Calculations on a surface O atom (bonded to H and 2 Hf; accepting an H bond from O; 0.2 Å below the adsorbate-free surface's top heavy atom) beside reacted HF (split into F (on Hf) and H (on O)) on hydroxyl-covered monoclinic HfO2(001) with a bridging OH density of 7.6 × 10¹⁴ cm⁻² (surface concentration Γ = 0.95 nm⁻²) with r²SCAN on r²SCAN+rVV10 geometries (remark: other products may be lower) yield a Bader charge of O (ground state) of -1.33 e and a Bader charge of O (with the core hole, counting its charge) of -0.85 e.
Calculations on an isolated (0001)-oriented La2O3 film with 4 cation layers, taken from the hexagonal P-3m1 structure (3.9 × 3.9 × 6.1 Å cell setting, 2×2 lateral supercell, uptake of 1 H2O per 53 Å² of each surface) with r²SCAN+rVV10 (remark: this method missed its lab check; it may have no barrier to the lower form; only metastable) yield a surface energy (mean of both faces, relative to the crystal and free H2O at 0 K) of 0.7 J/m² and an energy change from the bare film (per H2O taken up, negative if favorable) of -0.982 eV.
With r²SCAN ΔSCF on r²SCAN+rVV10 geometries, we obtain for a C atom (bonded to 2 H, C and Ru, and to W of the surface) of intact adsorbed RuCpEt(CO)2 on clean W(110) (surface concentration Γ = 0.88 nm⁻²) (remark: not checked against measurements) a core-level C 1s binding-energy shift (relative to C bonded to 2 H, C and Ru in gaseous RuCpEt(CO)2, after adding the adsorbate-free surface's work function) of -0.52 eV, an initial-state part of the C 1s shift (relative to C bonded to 2 H, C and Ru in gaseous RuCpEt(CO)2, after adding the adsorbate-free surface's work function) of 1.96 eV and a final-state (screening) part of the C 1s shift (relative to C bonded to 2 H, C and Ru in gaseous RuCpEt(CO)2, after adding the adsorbate-free surface's work function) of -2.48 eV.
Calculations on gadolinium-doped HfO2 in the polar Pca2_1 phase, Gd on 6.25% of cation sites with compensating V_O on 1.56% of O sites ((001) film, -2% biaxial strain, Hf30Gd2O63 SQS cell, homogeneous polarization switching via Pbcm with O crossing the cation planes) with r²SCAN+rVV10 (remark: 4f levels left out) yield a volume per cation site (at the transition state) of 32.46 Å³ and a calculated band gap (at the transition state) of 3.5 eV.
Calculations on a Ga atom (bonded to 5 O; to 4 O without the defect; 3.23 Å from the defect) at interstitial H (charge -1; as a hydroxyl; nearest metals Ga at 2.4 Å, Ga at 2.6 Å, Ga at 2.7 Å, Zn at 3.0 Å and Ga at 3.2 Å) in amorphous Ga-Zn oxide (Ga:Zn = 5:1) with HSE06 on r²SCAN geometries (remark: such values missed their lab check; a learned potential made the glass; metals trap two of the electrons) yield a quadrupole coupling C_Q of ⁷¹Ga of -18.1 MHz.
Calculations on Cl incorporated on the C sublattice neighboring B incorporated on the C sublattice in 4H-silicon carbide (P63mc, hexagonal) (4H polytype, charge +1, spin 1/2, on the hexagonal site of C and the quasi-cubic site of C, about Cs symmetry, nucleus: B with 4 Si at 1.85 to 1.94 Å, part of the defect, 5.39 Å from the atom with the most spin) with DD-PBE0 on HSE06 geometries yield an isotropic ¹¹B hyperfine coupling a of -0.05 MHz, an axial ¹¹B hyperfine coupling b (A∥ = a + 2b) of 0.14 MHz, a quadrupole coupling eQVzz/h of ¹¹B of -0.44 MHz and a net spin on the atom (in its Voronoi cell) of 0.001 electrons.
With optB88-vdW//rev-vdW-DF2, we obtain for SiH2Cl2* → SiH2Cl* + Cl* on Br-precovered, Si-terminated TaSi2(10-12) (7.9 Br/nm²) (surface cell area 1.53 nm²) (remark: the same calculation in rev-vdW-DF2 missed its lab check on clean surfaces' barriers; the surface itself rearranges; an adsorbed state may be short-lived; it may split as it lands; the layer has a lower arrangement that the search missed; the layer rearranges into a higher form than its reference, and a lower one may exist; may include a further rebuilding of the surface; only an estimate, as no saddle converged) an activation barrier from the adsorbed reactant of 2.61 eV.
Calculations on perovskite-type SrZrO3 with 1 Sr on the Zr sublattice and 1 vacancy on the O sublattice per 8 formula units (zero-stress geometry in P1, lowest-energy atomic arrangement found, axes chosen so that apc ≤ bpc ≤ cpc) with PBEsol (remark: the same calculation in PBEsol on the r2SCAN+rVV10 structure missed its lab check) yield an optical permittivity along a of 4.47, an optical permittivity along b of 4.47 and an optical permittivity along c of 4.45.
Calculations on Pt incorporated on the Al sublattice in alpha-alumina (q = -3, Pt relaxed off-site, no electron–phonon scattering, defect density 1e20 cm⁻³, isotropic average) with HSE06 (partly with r²SCAN force constants) + T-matrix and Boltzmann transport (remark: the same calculation in r2SCAN missed its lab check on dopants that give free carriers; the defect's scattering is probably a little low; may not be converged in the phonon mesh) yield a reduction of the lattice thermal conductivity at 300 K of 48 % and an added thermal resistivity at 300 K of 25 m K/kW.
Calculations on MgZnO2 (Pmc2₁) containing 6.6×10²⁰ cm⁻³ Ga dopants on Zn sites (Ga occupancy of 3.12% of the Zn sites) (non-SOC calculation, ordered alloy host at its undoped r2SCAN lattice constants, periodic neutral impurity array) with TASK on r²SCAN geometries (remark: not checked against measurements) yield a shift on doping of the lowest level into which the valence band edge splits of -0.063 eV, a spectral weight of the lowest level into which the valence band edge splits of 32 %, a shift on doping of the second-lowest level into which the valence band edge splits of 0.032 eV and a spectral weight of the second-lowest level into which the valence band edge splits of 59 %.
Calculations on an O atom (bonded to 1 In and 2 Ga; 3.84 Å from the defect) at interstitial H (charge +1; as a hydroxyl; nearest metals Ga at 2.3 Å, In at 2.6 Å, In at 2.8 Å, Ga at 3.1 Å and In at 3.2 Å) in amorphous InGaZnO_x (In/Ga/Zn molar ratio 2/1/1) with LAK on r²SCAN geometries (remark: such values missed their lab check; a learned potential made the glass; includes a lasting rearrangement of the glass) yield a quadrupole coupling C_Q of ¹⁷O of 5.70 MHz.
Calculations on the reaction Al(CH3)2Cl* → Al(CH3)2* + Cl* on Al/Ir-terminated IrAl(110) precovered with 9.8 F per nm² (1.02 nm² cell) with harmonic transition-state theory on r²SCAN+rVV10//rev-vdW-DF2 (remark: the same calculation in rev-vdW-DF2 missed its lab check on clean surfaces' barriers; the surface itself rearranges; the layer rearranges into a higher form than its reference, and a lower one may exist; an adsorbed state may be short-lived; it may split as it lands; the layer has a lower arrangement that the search missed; the saddle has no imaginary mode on a rigid slab; the search may have missed a lower arrangement of the layer; may include a further rebuilding of the surface; may be too fast, as any rise to the separated fragments isn't counted) yield a log10 of the forward rate constant in s⁻¹ (200 °C) of 11.6, a log10 of the forward rate constant in s⁻¹ (300 °C) of 11.7 and a log10 of the forward rate constant in s⁻¹ (400 °C) of 11.7.
With rev-vdW-DF2, we obtain for the Ir(CH2CHCH2)(CO)3* + O* → Ir(CH2CHCH2)(CO)2* + CO2* step on the (100) surface of Ir (remark: this method puts whole depositions too far uphill) a reaction energy (each species adsorbed separately) of 0.46 eV.
Calculations on Sc incorporated on the Ga sublattice neighboring B incorporated on the Ga sublattice in hexagonal gallium nitride (charge +1, spin 1/2, about Cs symmetry, nucleus: Ga with 4 N at 1.92 to 1.94 Å, 1.94 Å from the atom with the most spin, mean of 2 alike) with HSE06 (remark: the isotropic part lacks core polarization) yield an isotropic ⁶⁹Ga hyperfine coupling a of -103 MHz and an axial ⁶⁹Ga hyperfine coupling b (A∥ = a + 2b) of -0.95 MHz.
Calculations on the second intermediate in the aqueous cleavage of the Si-C bond of SiF3-CH2NH2 (a cluster model of a low-k film, as made or after a plasma) by OH⁻ (3 further explicit waters, etchant at 1 mol/L, associative path; at this point: adduct) with ωB97M-V/SMD//B3LYP-D4 yield a Si-C Wiberg bond order (bond to the leaving group) of 0.63, an intrinsic atomic orbital charge on the central Si of 1.83 e and an intrinsic atomic orbital charge on the leaving C of -0.57 e.
With HSE06 ΔSCF on r²SCAN+rVV10 geometries, we obtain for a C atom (in C4H10GaO3; bonded to 3 H and C; one of 2 alike) of the adsorbed product of the step O-GaEt2* + O3 → O-GaEt(OOOEt)* (earlier: GaEt3 binds at O-H and loses Et as C2H6) on α-cristobalite SiO2(101) surface with 4.9 single silanol groups per nm² (surface concentration Γ = 0.61 nm⁻²) (remark: not checked against measurements; the product may have lower forms) a core-level C 1s binding-energy shift (relative to C bonded to 3 H and C in gaseous GaEt3) of -0.28 eV.
With r²SCAN+rVV10 on rescaled rev-vdW-DF2 geometries, we obtain for a single Sb_N substitution 4.8 Å below the N-terminated (10-11) surface of ε-TaN (remark: the same calculation in rev-vdW-DF2 missed its lab check on pure metals) a substitution energy (Sb taken from gaseous SbH3 minus 3/2 H2, N returned to gaseous NH3 minus 3/2 H2) of 8.91 eV.
Calculations on β-Si3N4(0001) (6.0 OH nm⁻², 6.0 NH nm⁻²) covered with 2.7 nm⁻² of adsorbed HCl (1.50 nm² surface cell) with r²SCAN+rVV10 (remark: a rebuilt layer, which a real surface needn't reach; from a provisional projection; the starting surface has a lower form) yield a mean H-N ICOHP (added H bonded to 1 N) of -8.62 eV and a mean H-N bond order ICOBI (added H bonded to 1 N) of 0.80.
With harmonic transition-state theory on rev-vdW-DF2, we obtain for the reaction MoCp(CO)(NO)* → Mo(CO)(NO)* + (Cp)* on Mo(111) (remark: this method missed its lab check on barriers; DFT didn't follow the whole path) a log10 of the forward rate constant in s⁻¹ (200 °C) of 1.5, a log10 of the forward rate constant in s⁻¹ (300 °C) of 3.6, a log10 of the forward rate constant in s⁻¹ (400 °C) of 5.0 and a log10 of the backward rate constant in s⁻¹ (300 °C, per site at unit coverages) of 2.6.
Calculations on the intermediate in the aqueous cleavage of the Si-N bond of Si(NHSiH3)2(NH2)-NH2 (a cluster model of silicon nitride) by HF with HCl (3 further explicit waters, etchant at 1 mol/L, its parts already together, associative path; at this point: adduct) with B3LYP-D4/C-PCM yield a Si-N distance (bond to the leaving group) of 1.965 Å, a Si-F distance (new bond) of 1.721 Å and an angle between the new bond and the bond to the leaving group of 176 degrees.
With r²SCAN+rVV10 on rev-vdW-DF2 geometries, we obtain for an ordered monolayer of the carboxylic acid C9H18O2 (R-COOH → RCOO* + H*, R = octyl, H* on a surface anion) on clean RuO2(110) surface (packing density 2.55 molecules/nm², 1 per supercell) (remark: this kind of calculation missed its lab check; r2SCAN+rVV10's magnetism here may be an artefact; such changes were mostly too negative; without spin, though the layer may be magnetic) a change in work function on coating of -1.02 eV.
Calculations on the etch step (*Si)2(*SiCl)SiCl → the surface without it + SiCl2(g) (SiCl2 leaving, with its neighbour's Cl; doped with As; As in place of a subsurface Si, two bonds from the site) on Si(100)-(2×1), with one Cl on each dimer atom (1.18 nm² cell) with rev-vdW-DF2//r²SCAN+rVV10 (remark: r2SCAN+rVV10 missed its lab check on barriers; a state is metallic, and so sensitive to the k-mesh; for the first to leave a perfect terrace; for very heavy doping, and the dopant's effect is uncertain by about 0.1 eV; the products lie above the transition state; the saddle covers only part of the step) yield an activation barrier of 1.58 eV and an overall barrier (largest rise from any state to a later one, desorption included) of 4.32 eV.
Calculations on the recoil ejection of O from the surface of TiN (100) (bare starting surface, added oxygen coverage 8.4 nm⁻²) (PKA: outermost O with 2 O–Ti bonds to the surface, E_PKA = 11.04 eV, direction: outward normal, cell: 0.71 nm², temperature: 0 K, one trajectory) with r²SCAN molecular dynamics yield a gain in potential energy (at 51.16 fs) of 8.40 eV and a gain in potential energy (at 62.3 fs) of 8.29 eV.
With DLPNO-CCSD(T)/CBS//B3LYP-D4 plus ωB97M-V/SMD solvation, we obtain for Si-N bond breaking by F⁻(aq) in SiCN modeled as a SiF3-NHCH3 cluster (associative pathway, 3 additional explicit waters, etchant concentration 1 mol/L) (remark: this method missed its lab check; no saddle was found, so a constrained structure stands in for it) a Gibbs energy of the first transition state relative to the separated reactants (Si-F forms, 25 °C) of 29.0 kJ/mol.